{"formula": "ScAgCuIn", "sg": "F4̄3m", "xc": "r²SCAN+D3(BJ)", "formation energy per atom [eV atom⁻¹]": -0.34}
{"formula": "Mg₃YCu₃", "sg": "P6₃/m", "xc": "DFT (LDA)", "remark": "doubtful: it includes the strain energy of another functional's geometry", "formation energy per atom [eV atom⁻¹]": -0.07}
{"formula": "SrAu₂Ga", "sg": "P6₃/mmc", "xc": "DFT-HSE06", "remark": "doubtful: it includes the strain energy of another functional's geometry", "formation energy per atom [eV atom⁻¹]": -0.56}
{"formula": "Mo₂Si", "sg": "P3̄1m", "xc": "DFT-PBEsol", "formation energy per atom [eV atom⁻¹]": 0.28}
{"formula": "Cs₄Au₄I₃Br₉", "sg": "Amm2", "xc": "PET-MAD-S 1.6 (machine-learned potential)", "formation energy per atom [eV atom⁻¹]": -1.12}
{"formula": "La₃CoAl₃Si₂", "sg": "P6̄2m", "xc": "DFT (LDA)", "remark": "doubtful: it includes the strain energy of another functional's geometry", "formation energy per atom [eV atom⁻¹]": -0.55}
{"formula": "NbMnFeAl", "sg": "F4̄3m", "xc": "SevenNet-0 (machine-learned potential)", "formation energy per atom [eV atom⁻¹]": -0.36}
{"formula": "CaAg₂Ga", "sg": "R3̄m", "xc": "DFT-PBEsol", "formation energy per atom [eV atom⁻¹]": -0.27}
{"formula": "Cu₄Mg₂SiGeSe₇S", "sg": "Pm", "xc": "DFT-r2SCAN", "formation energy per atom [eV atom⁻¹]": -0.64}
{"formula": "ordered Ta₁.₇₅Nb₀.₂₅C", "sg": "P3m1", "xc": "DFT (LDA)", "remark": "doubtful: it includes the strain energy of another functional's geometry", "formation energy per atom [eV atom⁻¹]": -0.63}
{"formula": "NbCo₂Ni₂Ag", "sg": "Imm2", "xc": "DFT-HSE06", "remark": "doubtful: it includes the strain energy of another functional's geometry", "formation energy per atom [eV atom⁻¹]": 0.04}
{"formula": "TiSn₂Pt₂Se₁₀", "sg": "C2/m", "xc": "r²SCAN+D3(BJ)", "formation energy per atom [eV atom⁻¹]": -0.60}
{"formula": "BaSr₃Pd₂Au", "sg": "R3m", "xc": "DFT-PBEsol", "formation energy per atom [eV atom⁻¹]": -0.47}
{"formula": "Zr₄Sn₂CN", "sg": "P3̄m1", "xc": "r²SCAN+rVV10+SOC", "remark": "doubtful: it includes the strain energy of another functional's geometry", "formation energy per atom [eV atom⁻¹]": -1.12}
{"formula": "Pd₃Ag₂Sn", "sg": "P2/m", "xc": "optPBE-vdW", "remark": "doubtful: it includes the strain energy of another functional's geometry", "formation energy per atom [eV atom⁻¹]": -0.25}
{"formula": "ordered SrTe₂.₅Se₀.₅", "sg": "Cmm2", "xc": "DFT-HSE06", "formation energy per atom [eV atom⁻¹]": -0.90}